DFT results

* B4N3P [R-3m, #166], sheet, number of layers: 1: PET-OMAD-S+D3(BJ) (machine-learned potential) cleavage energy 0.37 J/m²
* ScSbSeTe2 [R3m], sheet, 1 layer: PBE+D3(BJ) cleavage energy 0.60 J/m²
* P2Se3 [P21/c, #14], sheet, N = 2 layers: PET-OMAD-S+D3(BJ) (machine-learned potential) cleavage energy 0.62 J/m²
* CrCl3 [C2/m], sheet, 1 layer: vdW-DF cleavage energy 0.30 J/m²
* HfSe2 [P63/mmc, #194], sheet, number of layers: 1: PBE+D3(BJ) cleavage energy 0.41 J/m²
* S4SnZr [P2/m, #10], sheet, N = 4 layers: PBE+D3(BJ) cleavage energy 0.38 J/m²
* MoSTe [R3m], sheet, 2 layers: r²SCAN+D3(BJ) cleavage energy 0.64 J/m²
* Bi5SbSeTe8 [Cm, #8], sheet, N = 2 layers: PBE+D3(BJ) cleavage energy 0.43 J/m²
* Hf2SSe2Te [Pm, #6], sheet, N = 2 layers: PBE+D3(BJ) cleavage energy 0.42 J/m²
* GaInSe2 [Cm, #8], sheet, N = 2 layers: PET-MAD-S 1.6+D3(BJ) (machine-learned potential) cleavage energy 0.29 J/m²
* CGe2O2 [I-4m2, #119], sheet, N = 5 layers: MACE-MPA-0+D3(BJ) (machine-learned potential) cleavage energy 0.79 J/m²
* InGaSeTe [R3m], sheet, 1 layer: DFT-LDA cleavage energy 0.18 J/m²
* BaSnF4 [P4/nmm], sheet, 2 layers: r²SCAN+D3(BJ) cleavage energy 0.29 J/m²
* 3R graphite (C), sheet, N = 4 layers: DFT-LDA cleavage energy 0.14 J/m²
* 1T-PtSe2 [P-3m1, #164], sheet, number of layers: 1: r2SCAN meta-GGA (remark: doubtful: it includes the strain energy of another functional's geometry) cleavage energy -0.06 J/m²
* AlN [P-6m2, #187], sheet, N = 2 layers: rVV10 cleavage energy 0.57 J/m²